Calculated properties

## amorphous In-Zn oxide (In:Zn = 1:5), O atom (neighbours Zn at 1.90 Å (which has 3 O), Zn at 1.92 Å (4 O), Zn at 2.01 Å (4 O), Zn at 2.04 Å (4 O); 2.4 Å from the defect) at an O vacancy (charge +2; the missing O was bonded to 4 Zn; nearest metals Zn at 1.9 Å, Zn at 2.3 Å, Zn at 2.3 Å, Zn at 2.6 Å and Zn at 3.1 Å)
LAK on r2SCAN geometries results
remark: such values missed their lab check; a learned potential made the glass
¹⁷O quadrupolar coupling constant C_Q: -1.96 MHz
asymmetry parameter of the nuclear quadrupole interaction: 0.67

## amorphous In-Ga-Zn-O (In:Ga:Zn = 5:1:6), O atom (bonded to 1 In and 3 Zn; 3.64 Å from the defect) at an O vacancy (charge +2; the missing O was bonded to 2 In and 1 Ga; nearest metals In at 2.2 Å, Ga at 2.5 Å, Zn at 3.2 Å, Zn at 3.3 Å and In at 3.3 Å)
r2SCAN results
remark: such values missed their lab check; a learned potential made the glass; includes a lasting rearrangement of the glass; the sign means little, as η is near 1
¹⁷O quadrupolar coupling constant C_Q: -1.98 MHz
asymmetry parameter of the nuclear quadrupole interaction: 0.98

## amorphous In-Ga-Zn-O (In:Ga:Zn = 2:2:1), O atom (bonded to 1 In and 2 Ga; 2.04 Å from the defect) at interstitial H (charge -1; as a hydroxyl; nearest metals Ga at 2.5 Å, In at 2.7 Å, Ga at 3.2 Å, In at 3.2 Å and Ga at 3.5 Å)
HSE06 on r2SCAN geometries results
remark: such values missed their lab check; a learned potential made the glass; it may ionize in a larger cell; metals trap two of the electrons, and in HSE06 such forms are almost never as stable as charge +1; includes a lasting rearrangement of the glass
¹⁷O quadrupolar coupling constant C_Q: 3.67 MHz

## amorphous InZnO_x (In/Zn = 1/1), O atom (bonded to 1 In and 2 Zn; to 3 In and 1 Zn without the defect; 1.49 Å from the defect) at interstitial H (charge -1; as a hydroxyl; nearest metals Zn at 2.5 Å, Zn at 2.6 Å, Zn at 2.7 Å, In at 2.8 Å and Zn at 3.0 Å)
LAK on r2SCAN geometries results
remark: such values missed their lab check; a learned potential made the glass; it may ionize in a larger cell; metals trap two of the electrons, and in HSE06 such forms are almost never as stable as charge +1; includes a lasting rearrangement of the glass
¹⁷O quadrupolar coupling constant C_Q: -2.32 MHz

## a-InGaZnO<sub>4</sub>, O atom (bonded to 2 In and 1 Ga at 1.85 to 2.13 Å), defect-free, quenched sample 5
HSE06 on r2SCAN geometries results
remark: such values missed their lab check; a learned potential made the glass
¹⁷O quadrupolar coupling constant C_Q: 5.27 MHz

## amorphous In-Ga-Zn-O (In:Ga:Zn = 3:1:2), O atom (bonded to 2 In and 2 Zn; 3.89 Å from the defect) at an O vacancy holding one H (charge +1; as H on metal; the missing O was bonded to 1 In and 3 Zn; nearest metals Zn at 2.0 Å, In at 2.1 Å, Zn at 2.4 Å, Zn at 2.5 Å and Zn at 3.4 Å)
HSE06 on r2SCAN geometries results
remark: such values missed their lab check; a learned potential made the glass
¹⁷O quadrupolar coupling constant C_Q: 3.22 MHz

## amorphous In-Ga-Zn oxide (In:Ga:Zn = 10:1:1), O atom (bonded to 2 In, 1 Ga and 1 Zn at 1.97 to 2.21 Å), defect-free, quenched sample 2
HSE06 on r2SCAN geometries results
remark: such values missed their lab check; a learned potential made the glass
¹⁷O quadrupolar coupling constant C_Q: -3.24 MHz

## amorphous InGaO_x (In/Ga = 1/2), O atom (bonded to 4 In; 3.63 Å from the defect) at interstitial H (charge -1; as H on metal; nearest metals Ga at 1.5 Å, Ga at 2.1 Å, In at 2.8 Å, Ga at 2.8 Å and In at 2.9 Å)
HSE06 on r2SCAN geometries results
remark: such values missed their lab check; a learned potential made the glass; usually not the lowest form at this charge
¹⁷O quadrupolar coupling constant C_Q: 2.71 MHz

## amorphous In-Ga-Zn-O (In:Ga:Zn = 1:1:4), O atom (bonded to 2 Ga and 1 Zn; 3.03 Å from the defect) at an O vacancy (charge +2; the missing O was bonded to 2 Ga and 1 Zn; nearest metals Zn at 2.6 Å, Ga at 3.0 Å, Zn at 3.1 Å, Ga at 3.1 Å and In at 3.1 Å)
HSE06 on r2SCAN geometries results
remark: such values missed their lab check; a learned potential made the glass; includes a lasting rearrangement of the glass
¹⁷O quadrupolar coupling constant C_Q: 5.72 MHz

## amorphous In-Ga-Zn-O (In:Ga:Zn = 2:1:3), O atom (bonded to 1 Ga and 3 Zn; 3.96 Å from the defect) at an O vacancy (charge +2; the missing O was bonded to 1 In and 2 Zn; nearest metals Zn at 2.2 Å, Zn at 2.3 Å, In at 2.4 Å, Zn at 3.1 Å and In at 3.1 Å)
r2SCAN results
remark: such values missed their lab check; a learned potential made the glass
¹⁷O quadrupolar coupling constant C_Q: -3.74 MHz
asymmetry parameter of the nuclear quadrupole interaction: 0.81

## amorphous In-Ga-Zn-O (In:Ga:Zn = 1:3:2), O atom (bonded to 1 Ga and 2 Zn at 1.87 to 1.91 Å), defect-free, quenched sample 5
LAK on r2SCAN geometries results
remark: such values missed their lab check; a learned potential made the glass
¹⁷O quadrupolar coupling constant C_Q: 4.48 MHz

## a-Ga<sub>2</sub>O<sub>3</sub>, O atom (bonded to 3 Ga; 3.31 Å from the defect) at an O vacancy holding one H (charge +1; as H on metal; the missing O was bonded to 3 Ga; nearest metals Ga at 1.8 Å, Ga at 2.0 Å, Ga at 2.9 Å, Ga at 3.0 Å and Ga at 3.4 Å)
LAK on r2SCAN geometries results
remark: such values missed their lab check; a learned potential made the glass
¹⁷O quadrupolar coupling constant C_Q: 5.41 MHz

## amorphous In-Ga-Zn-O (In:Ga:Zn = 2:1:1), O atom (bonded to 2 In and 2 Ga; to 2 In and 1 Ga without the defect; 2.78 Å from the defect) at an O vacancy holding one H (charge -1; as H on metal; the missing O was bonded to 2 In and 2 Zn; nearest metals Zn at 1.5 Å, Zn at 2.1 Å, In at 2.5 Å, In at 2.5 Å and In at 2.9 Å)
r2SCAN results
remark: such values missed their lab check; a learned potential made the glass; it may ionize in a larger cell; metals trap two of the electrons, and in HSE06 such forms are almost never as stable as charge +1; includes a lasting rearrangement of the glass
¹⁷O quadrupolar coupling constant C_Q: -2.87 MHz
asymmetry parameter of the nuclear quadrupole interaction: 0.40

## amorphous In-Ga-Zn oxide (In:Ga:Zn = 4:2:3), O atom (bonded to 3 In and 1 Zn at 2.06 to 2.20 Å), defect-free, quenched sample 5
LAK on r2SCAN geometries results
remark: such values missed their lab check; a learned potential made the glass
¹⁷O quadrupolar coupling constant C_Q: -0.97 MHz

## amorphous In-Ga-Zn oxide (In:Ga:Zn = 1:2:1), O atom (bonded to 1 In, 1 Ga and 1 Zn; 3.98 Å from the defect) at an O vacancy (charge +2; the missing O was bonded to 3 Ga; nearest metals Ga at 2.5 Å, Ga at 2.6 Å, Ga at 2.8 Å, Zn at 3.5 Å and Ga at 3.6 Å)
LAK on r2SCAN geometries results
remark: such values missed their lab check; a learned potential made the glass; includes a lasting rearrangement of the glass
¹⁷O quadrupolar coupling constant C_Q: 4.80 MHz

## amorphous In-Ga-Zn-O (In:Ga:Zn = 1:4:1), O atom (bonded to 3 Ga; to 4 Ga without the defect; 2.56 Å from the defect) at an O vacancy (charge +2; the missing O was bonded to 2 In and 1 Ga; nearest metals Ga at 2.2 Å, In at 2.5 Å, In at 2.6 Å, Ga at 3.1 Å and In at 3.4 Å)
LAK on r2SCAN geometries results
remark: such values missed their lab check; a learned potential made the glass
¹⁷O quadrupolar coupling constant C_Q: 5.12 MHz